LiScF4 [Pbcn], (0 1 0) surface plane by DFT (r2SCAN) => IP 9.35 eV
NdP5 [P21/m], (1 0 0) surface plane by DFT (r2SCAN) (remark: 4f levels left out) => IP 4.04 eV